Simulation summary

[HSE06 + one-dimensional multiphonon theory] cubic ZnS, Ge at the Zn position, net magnetization 0 μB (q = +2), 1 μB (q = +1) (remark: other routes probably dominate; depends on where the coupling is taken; such values missed their lab check badly, and real capture can be far faster): direct multiphonon capture cross-section at 300 K (hole capture at charge +1) = 1.3e-23 cm², direct multiphonon capture cross-section at 450 K (hole capture at charge +1) = 1.9e-22 cm², direct multiphonon capture coefficient at 300 K (hole capture at charge +1) = 1.5e-16 cm³/s, activation energy of the capture cross-section near 300 K (hole capture at charge +1) = 0.18 eV
[r²SCAN] HfN (No. 225), bound Cl–vacancy pair, with the vacancy on the Hf site,, Cl coordination: 6 N + 4 Hf: vibrational energy ħω of Cl in the fixed host (lowest of three modes) = 33 meV, vibrational energy ħω of Cl in the fixed host (middle of three modes) = 33 meV, vibrational energy ħω of Cl in the fixed host (highest of three modes) = 43 meV
[PBE0-D3(BJ) on r²SCAN+rVV10 geometries] amorphous-phase TiSi2O6, one HCl molecule, at one cell's bottleneck, in a ring of 2 Ti, 4 Si and 6 O atoms, centred 1.8 Å from the nearest atom of the undisturbed glass, closest contact H to O 2.14 Å (remark: not checked against measurements; a learned potential made the glass; for the intact gas, which may also react with the glass; counted from a lower form of the glass): barrier to diffusion (highest point of the easiest path through the glass, relative to the lowest site) = 1.88 eV
[DD-r²SCAN] bixbyite In2O3 (Ia-3), Se on O's site, net spin 0 μB at charge +6 and 1 μB at charge +5 (remark: it has rearranged away from the named sites; one charge is never the lowest (negative U); an unsure charge correction; one vibration describes it poorly; the host also self-traps holes; from an extrapolated curve; such barriers missed their lab check, and real ones can be far lower): Marcus capture barrier (hole capture at charge +5) = 0.10 eV
[rev-vdW-DF2 on r²SCAN+rVV10 geometries] amorphous silicon oxyfluoride (SiOF) whose F atomic fraction is 7% (represented by Si36F8O68), reaction Si-O + H2S → Si-SH + H-O of one molecule with one Si-O bond, one representative site, d(Si–O) = 1.62 Å, ∠Si–O–Si = 142°, attacked Si bound to 4 O, leaving O to 2 Si (remark: not checked against measurements; the glass is a bond-switching model): energy of the molecule beside the bond before it reacts (relative to the free gas and the empty glass) = -0.44 eV
[r²SCAN+rVV10 on r²SCAN geometries] S/Ru(0001) at a coverage of 1.3 atoms/nm², recoil ejection of S from the surface, sulfur at the very top of the slab, attached through 3 S–Ru bonds, recoiling perpendicularly outward, 0 K, 0.76 nm² cell (remark: the same calculation in r2SCAN missed its lab check on differences between elements' cohesive energies): frozen-atom removal energy (to take neutral S far away with every atom frozen) = 6.27 eV
[r²SCAN+rVV10] alpha-cristobalite SiO2 (101) surface carrying 4.9 × 10¹⁴ single silanols/cm², band of the rock of CH3 bonded to Si (mixed with the antisymmetric Si-C stretch of CH3 bonded to Si; the 2nd highest in wavenumber of 3 such; 2 modes per cell) at the reacting site before the step O-SiMe3* + ZnEt2 → O-ZnEt* + SiMe3Et (earlier: SiMe3(NMe2) binds at O-H and loses NMe2 as HNMe2), 1.6 nm² per periodic cell: share of the named motion in the band = 58 %
[DD-r²SCAN + one-dimensional multiphonon theory with HSE06 coupling] ordered Hf0.5Zr0.5O2 (No. 7), F at the O position paired with a H interstitial, at an O site coordinated by 1 Hf and 2 Zr (mean distance 2.11 Å), magnetic moment 0 μB in charge state 0 and 1 μB in charge state -1 (remark: one charge is never the lowest (negative U); from an extrapolated curve; such values missed their lab check badly, and real capture can be far faster): direct multiphonon capture cross-section at 300 K (electron capture at charge 0) = 1.3e-14 cm²
[r²SCAN molecular dynamics] monolayer of MoS2, recoil ejection of Mo from the surface, kick along the outward normal to the Mo atom, which has 6 Mo-S bonds to the surface and lies 1.56 Å below the highest atom, 1.40 nm² cell at 0 K (remark: it probably has to squeeze past another atom): threshold recoil energy = 20.4 eV, ratio of the threshold recoil energy to the frozen-atom removal energy = 1.49
[HISS] diamond-cubic Ge (Fd-3m), vacancy of Ge next to interstitial Li, net spin 1 μB at charge -2 and 0 μB at charge -3 (remark: from an extrapolated curve; such barriers missed their lab check, and real ones can be far lower): classical capture barrier from the configuration-coordinate curves (electron capture at charge -2) = 0.01 eV, Marcus capture barrier (electron capture at charge -2) = 0.01 eV, classical capture barrier from the configuration-coordinate curves (hole capture at charge -3) = 0.36 eV, Marcus capture barrier (hole capture at charge -3) = 0.18 eV
[r²SCAN+rVV10] aminated monoclinic HfO2(001) with 3.8 bridging NH2 and 3.8 bridging OH per square nanometre, band of the O-H stretch of hydrogen-bonded OH bonded to two Hf (3 modes per cell) at the reacting site before the step N-H* + HfCl4 → N-HfCl3* + HCl, 1.1 nm² per periodic cell (remark: such values missed their lab check in r2SCAN+rVV10): harmonic wavenumber of the band's lowest mode = 3069 cm-1, harmonic wavenumber of the band's highest mode = 3082 cm-1
[r²SCAN] NbC (Fm-3m), Zr migration by the vacancy mechanism, on Nb's site, paired with a vacancy of Nb: Bader charge of Zr (in the lowest state) = 1.98 e, magnetic moment of Zr (in the lowest state) = 0 μB, relaxation volume (in the lowest state) = 0.1 Å³, shortest Zr-C distance (in the lowest state) = 2.28 Å
[r²SCAN] cubic Sc2O3 (Ia-3), N on O's site next to a vacancy of O, in its lowest form at each charge (remark: not checked against measurements): transition level above valence band (0/-1) = 3.80 eV, pressure coefficient of the transition level's height above the valence band (0/-1) = 3 meV/GPa, pressure coefficient of the transition level's depth below the conduction band (0/-1) = 5 meV/GPa
[HSE06] monoclinic ZrO2, Sc at the Zr position paired with an O vacancy defect, charge 0, spin 1/2, on the O site with 3 Zr at a mean 2.09 Å, about C1 symmetry, nucleus: Sc with 6 O at 2.06 to 2.22 Å, part of the defect, 4.16 Å from the atom with the most spin: net spin on the atom (in its Voronoi cell) = 0.121 electrons, net s spin on the atom (in its PAW sphere) = 0.004 electrons, net p spin on the atom (in its PAW sphere) = 0.007 electrons, net d spin on the atom (in its PAW sphere) = 0.043 electrons
[RPBE//rev-vdW-DF2] surface reaction ZrCl4* + AlI2* → AlClI2* + ZrCl3* on an Al-terminated (110) slab of D0_23 ZrAl3 (remark: close to its periodic image, so may depend on the cell's size): activation barrier from the separately adsorbed reactants = 1.19 eV
[HSE06 on r²SCAN geometries] non-crystalline In-Ga oxide of metal composition In:Ga = 1:5, Ga atom (bonded to 5 O; 2.47 Å from the defect) at interstitial H (charge -1; as a hydroxyl; nearest metals Ga at 2.5 Å, In at 2.7 Å, Ga at 2.7 Å, Ga at 2.9 Å and Ga at 2.9 Å) (remark: such values missed their lab check; a learned potential made the glass; metals trap two of the electrons, and in HSE06 such forms are almost never as stable as charge +1): quadrupole coupling C_Q of ⁷¹Ga = 6.7 MHz
[r²SCAN on r²SCAN+rVV10 geometries] freestanding corundum-type Al2O3 (α phase, R-3c) nanosheet with (01-12) faces and a thickness of 8 cation layers, 1 substitutional La on Al sites per 97 Å² cell, cation layer 2, no adsorbates, 2×2 in-plane supercell, hkl relative to a 4.8 Å × 4.8 Å × 13.0 Å cell (remark: the same calculation in r2SCAN+rVV10 missed its lab check): segregation energy from the film's middle (negative if favorable) = -1.065 eV per La
[r²SCAN] 4H-SiC (P63mc), Si on C's site next to Si on C's site, 4H polytype, charge 0, Cs symmetry, local vibrational mode: the 3rd highest of 5, in a phonon gap: share of the mode's kinetic energy (on the defect's Si) = 0.43, share of the mode's kinetic energy (on a Si 2.14 Å from the defect's Si, the higher in share of 2 such) = 0.22, share of the mode's kinetic energy (on a Si 2.14 Å from the defect's Si, the lower in share of 2 such) = 0.19, angle of the motion from the c axis (for the defect's Si) = 87 degrees
[r²SCAN] non-crystalline Ga-Zn oxide of metal composition Ga:Zn = 1:1, O atom (bonded to 1 Ga and 2 Zn; 3.39 Å from the defect) at an O vacancy (charge 0; the missing O was bonded to 2 Ga and 1 Zn; nearest metals Ga at 1.5 Å, Ga at 1.7 Å, Ga at 3.5 Å, Ga at 3.6 Å and Zn at 3.6 Å) (remark: not checked against measurements; a learned potential made the glass; includes a lasting rearrangement of the glass; with the core hole its sign may differ): initial-state O 1s binding-energy shift (relative to its element's mean in the defect-free film) = -0.26 eV, initial-state O 1s binding-energy shift (relative to the same atom without the defect) = 0.02 eV
[HSE06 on r²SCAN geometries] non-crystalline In-Ga oxide of metal composition In:Ga = 1:1, O atom (bonded to 3 Ga; 2.46 Å from the defect) at an O vacancy with one H 3.0 Å away (charge +1; as H on metal; the missing O was bonded to 2 In and 2 Ga; the metals nearest to the vacant site are In at 2.2 Å, Ga at 2.4 Å, Ga at 2.4 Å, In at 2.8 Å and Ga at 3.4 Å) (remark: such values missed their lab check; a learned potential made the glass): quadrupole coupling C_Q of ¹⁷O = 6.80 MHz
[r²SCAN] non-crystalline In-Zn oxide of metal composition In:Zn = 1:1, O atom (bonded to 4 In; 2.40 Å from the defect) at an O vacancy (charge +2; the missing O was bonded to 4 In; nearest metals In at 2.2 Å, In at 2.3 Å, In at 2.4 Å, In at 2.8 Å and Zn at 3.2 Å) (remark: such values missed their lab check; a learned potential made the glass): quadrupole coupling C_Q of ¹⁷O = 0.89 MHz, field-gradient asymmetry η = 0.40
[ωB97M-V/SMD//B3LYP-D4] Si–O bond cleavage in SiF3-OHf(OH)3 (hafnium silicate cluster model) by OH⁻ in aqueous solution, with 3 extra explicit water molecules and 1 M etchant, via an associative route (remark: this method missed its lab check; includes the metal's uptake of water; the metal may hold too few waters; forms with a further bridge, which can be much lower, were left out): electronic energy of the third intermediate relative to the separated reactants (adduct) = -191.6 kJ/mol, electronic energy of the fourth transition state relative to the separated reactants (Si-O breaks) = -157.4 kJ/mol, electronic energy of the product complex relative to the separated reactants = -185.1 kJ/mol
[HISS] N_O in amorphous Ga-Zn oxide (Ga:Zn = 1:2), where the host O had one 1.77 Å bond to Ga and two bonds to Zn of 1.90 and 1.96 Å (remark: a learned potential made the glass; not checked against measurements, and a related check on crystals missed; one site in one model): reaction energy of filling the O vacancy (negative if favourable) (from ½N2, charge 0 when empty and -1 when filled, Fermi level at the conduction band minimum) = 0.04 eV, reaction energy of filling the O vacancy (negative if favourable) (from ½N2, charge +2 when empty and -1 when filled, Fermi level at the conduction band minimum) = -2.33 eV
[DD-PBE0 on HSE06 geometries] hexagonal GaN, Rh at the Ga position, charge 0, spin 1, about C3v symmetry, nucleus: Ga with 4 N at 1.94 to 1.96 Å, 3.15 Å from the atom with the most spin, mean of 3 alike: quadrupole coupling eQVzz/h of ⁶⁹Ga = -3.20 MHz, net spin on the atom (in its Voronoi cell) = 0.001 electrons